Computed values

In3Al2P2As3 (space group R3m) | PBEsol | c$_{13}$: 36.69 GPa | c$_{33}$: 125.7 GPa | c$_{44}$: 28.71 GPa | Poisson's ratio (Voigt–Reuss–Hill average): 0.286 | Vickers hardness (empirical model): 5.000 GPa | polycrystalline longitudinal elastic wave velocity v$_{l}$: 4.913 km s⁻¹
La$_{2}$SSe$_{2}$ (space group P-6m2) | PBE | c$_{13}$: 12.44 GPa | c$_{33}$: 109.2 GPa | c$_{44}$: 5.72 GPa
S$_{2}$Se$_{4}$Sn$_{3}$ (space group P3m1) | PBE+D3(BJ) | c$_{13}$: 16.55 GPa | c$_{33}$: 31.63 GPa | c$_{44}$: 11.21 GPa
AlInO$_{3}$ (space group R32) | LDA | c$_{13}$: 132.8 GPa | c$_{33}$: 308.7 GPa | c$_{44}$: 89.15 GPa | Poisson's ratio (Voigt–Reuss–Hill average): 0.307
BiI$_{6}$Sb (space group P312) | LDA | c$_{13}$: 10.84 GPa | c$_{33}$: 27.15 GPa | c$_{44}$: 8.14 GPa
Sc2ZnSnO6 (space group R3) | PBEsol | c$_{13}$: 109.7 GPa | c$_{33}$: 229.2 GPa | c$_{44}$: 59.42 GPa
Cl$_{4}$H$_{2}$Mg$_{3}$ (space group I4/mmm) | PBEsol | c$_{13}$: 5.44 GPa | c$_{33}$: 67.49 GPa | c$_{44}$: 8.74 GPa
C$_{2}$NbTa (space group P-6m2) | PBE | c$_{13}$: 129.7 GPa | c$_{33}$: 718.7 GPa | c$_{44}$: 59.55 GPa
AsIn$_{5}$P$_{4}$ (space group R3m) | PBE | c$_{13}$: 30.92 GPa | c$_{33}$: 109.9 GPa | c$_{44}$: 26.04 GPa | Poisson's ratio (Voigt–Reuss–Hill average): 0.278 | Vickers hardness (empirical model): 4.468 GPa
Al$_{2}$NbNi (space group I-4m2) | PBEsol | c$_{13}$: 116.4 GPa | c$_{33}$: 200.4 GPa | c$_{44}$: 50.89 GPa
SeTeZn$_{2}$ (space group P3m1) | PBEsol | c$_{13}$: 32.42 GPa | c$_{33}$: 110.4 GPa | c$_{44}$: 20.82 GPa
FeCoTe2 (space group P-4m2, #115) | LDA | c$_{13}$: 29.64 GPa | c$_{33}$: 65.98 GPa | c$_{44}$: 21.86 GPa | Poisson's ratio (Voigt–Reuss–Hill average): 0.258
MgCdZn2S4 (space group P3m1) | PBEsol | c$_{13}$: 46.54 GPa | c$_{33}$: 123.3 GPa | c$_{44}$: 17.93 GPa | Poisson's ratio (Voigt–Reuss–Hill average): 0.349 | polycrystalline longitudinal elastic wave velocity v$_{l}$: 5.039 km s⁻¹ | isotropic aggregate V$_{S}$: 2.428 km s⁻¹
MgSe$_{2}$Sr (space group P4/mmm) | PBEsol | c$_{13}$: 20.24 GPa | c$_{33}$: 115.5 GPa | c$_{44}$: 24.00 GPa | Poisson's ratio (Voigt–Reuss–Hill average): 0.243 | polycrystalline longitudinal elastic wave velocity v$_{l}$: 4.660 km s⁻¹ | isotropic aggregate V$_{S}$: 2.716 km s⁻¹
Ti2NCl (space group P-3m1) | PBEsol | c$_{13}$: 76.92 GPa | c$_{33}$: 295.2 GPa | c$_{44}$: 38.44 GPa | Poisson's ratio (Voigt–Reuss–Hill average): 0.276 | polycrystalline longitudinal elastic wave velocity v$_{l}$: 6.978 km s⁻¹ | isotropic aggregate V$_{S}$: 3.880 km s⁻¹
GaIn$_{3}$S$_{4}$ (space group P3m1) | PBE+D3(BJ) | c$_{13}$: 12.20 GPa | c$_{33}$: 39.52 GPa | c$_{44}$: 9.82 GPa | Poisson's ratio (Voigt–Reuss–Hill average): 0.264
CdMgO$_{3}$Zn (space group P-3m1) | PBE | c$_{13}$: 93.88 GPa | c$_{33}$: 266.6 GPa | c$_{44}$: 55.61 GPa | Poisson's ratio (Voigt–Reuss–Hill average): 0.322
InN$_{3}$ScY (space group I4mm) | PBE | c$_{13}$: 117.1 GPa | c$_{33}$: 245.9 GPa | c$_{44}$: 112.9 GPa
Co$_{2}$Li (space group P6$_{3}$/mmc) | PBEsol | c$_{13}$: 69.67 GPa | c$_{33}$: 209.1 GPa | c$_{44}$: 45.26 GPa | highest spin moment of any atom: 1.632 μB | Poisson's ratio (Voigt–Reuss–Hill average): 0.290
CdPt$_{2}$Sn (space group P-6m2) | PBE | c$_{13}$: 88.86 GPa | c$_{33}$: 219.0 GPa | c$_{44}$: 48.59 GPa | Poisson's ratio (Voigt–Reuss–Hill average): 0.392
YScIn2N4 (space group R-3m) | PBEsol | c$_{13}$: 98.51 GPa | c$_{33}$: 327.9 GPa | c$_{44}$: 76.83 GPa | Poisson's ratio (Voigt–Reuss–Hill average): 0.276 | polycrystalline longitudinal elastic wave velocity v$_{l}$: 6.731 km s⁻¹ | isotropic aggregate V$_{S}$: 3.744 km s⁻¹
WSiC2 (space group R3m) | PBE | c$_{13}$: 115.5 GPa | c$_{33}$: 437.3 GPa | c$_{44}$: 82.65 GPa | Poisson's ratio (Voigt–Reuss–Hill average): 0.277 | polycrystalline longitudinal elastic wave velocity v$_{l}$: 6.710 km s⁻¹ | isotropic aggregate V$_{S}$: 3.725 km s⁻¹
La3FeO6 (space group R3) | PBEsol | c$_{13}$: 80.51 GPa | c$_{33}$: 97.86 GPa | c$_{44}$: 34.44 GPa | highest spin moment of any atom: 3.753 μB | Poisson's ratio (Voigt–Reuss–Hill average): 0.354
Mg$_{3}$O$_{5}$Zn$_{2}$ (space group R-3m) | PBEsol | c$_{13}$: 91.34 GPa | c$_{33}$: 326.5 GPa | c$_{44}$: 80.73 GPa
In2SeS (space group R3m) | PBE+D3(BJ) | c$_{13}$: 13.28 GPa | c$_{33}$: 35.29 GPa | c$_{44}$: 10.89 GPa
CoNi$_{2}$Pt$_{3}$ (space group P4/mmm) | PBEsol | c$_{13}$: 194.6 GPa | c$_{33}$: 327.3 GPa | c$_{44}$: 137.6 GPa | highest spin moment of any atom: 1.878 μB | Poisson's ratio (Voigt–Reuss–Hill average): 0.306 | polycrystalline longitudinal elastic wave velocity v$_{l}$: 4.944 km s⁻¹
Cd$_{2}$Te$_{5}$Zn$_{3}$ (space group I-4m2) | LDA | c$_{13}$: 44.03 GPa | c$_{33}$: 67.47 GPa | c$_{44}$: 23.86 GPa
WMoO4 (space group P-6m2) | PBE+D3(BJ) | c$_{13}$: 9.97 GPa | c$_{33}$: 58.41 GPa | c$_{44}$: 10.82 GPa
AlInN$_{5}$Sc$_{3}$ (space group R3m) | PBEsol | c$_{13}$: 99.72 GPa | c$_{33}$: 439.0 GPa | c$_{44}$: 127.5 GPa | Poisson's ratio (Voigt–Reuss–Hill average): 0.230
CdZn3S2Se2 (space group P3m1) | PBE | c$_{13}$: 35.21 GPa | c$_{33}$: 113.2 GPa | c$_{44}$: 20.55 GPa
GaInS$_{2}$ (space group R3m) | PBE+D3(BJ) | c$_{13}$: 11.88 GPa | c$_{33}$: 41.89 GPa | c$_{44}$: 10.71 GPa | Poisson's ratio (Voigt–Reuss–Hill average): 0.257
C$_{4}$Si$_{3}$Ti (space group P3m1) | PBEsol | c$_{13}$: 95.75 GPa | c$_{33}$: 406.3 GPa | c$_{44}$: 48.87 GPa | Poisson's ratio (Voigt–Reuss–Hill average): 0.295 | polycrystalline longitudinal elastic wave velocity v$_{l}$: 9.876 km s⁻¹ | isotropic aggregate V$_{S}$: 5.328 km s⁻¹